Simulation summary

Q: What does vdW-DF-C09 give for the (110) CoMoTa2 surface [P4/mmm, no. 123] (6.7-Å-thick slab)?
A: The mean density of states in a window of roughly ±0.2 eV centred on EF is 0.984 states/eV per atom.

Q: What does DFT (PBEsol) give for the (100) ordered Ba0.5Sr0.5RuO3 surface [I-42m, no. 121] (8.3-Å-thick slab)?
A: The mean density of states in a window of roughly ±0.2 eV centred on EF is 0.620 states/eV per atom, the spin polarization near EF is -7.02 % and the largest atomic spin magnetic moment is 0.918 Bohr magnetons.

Task: estimate the AM05 result for the (101) Cu4HfY surface [P4/mmm, no. 123] (9.3-Å-thick slab).
Answer: mean density of states in a window of roughly ±0.2 eV centred on EF 0.767 states/eV per atom

Task: estimate the DFT (PBEsol) result for the (0001) RhIr2Sc4 surface [R-3m, no. 166] (7.3-Å-thick slab).
Answer: mean density of states in a window of roughly ±0.2 eV centred on EF 0.587 states/eV per atom

Q: What does DFT (PBEsol) give for the (100) surface of Sc3SeS2 [Immm] (5.5 Å film)?
A: The mean density of states in a window of roughly ±0.2 eV centred on EF is 0.589 states/eV per atom.

Task: estimate the DFT (PBEsol) result for the (001) Mo5Ta2 surface [I4/mmm, no. 139] (11.1-Å-thick slab).
Answer: mean density of states in a window of roughly ±0.2 eV centred on EF 1.386 states/eV per atom

Q: What does r²SCAN+SOC give for the (10-10) Ir3Mg2Sb surface [P-3m1, no. 164] (11.5-Å-thick slab)?
A: The mean density of states in a window of roughly ±0.2 eV centred on EF is 0.352 states/eV per atom.

Task: estimate the PBEsol+SOC result for the (101) Ir2BaB2 surface [I4/mmm, no. 139] (7.4-Å-thick slab).
Answer: mean density of states in a window of roughly ±0.2 eV centred on EF 0.511 states/eV per atom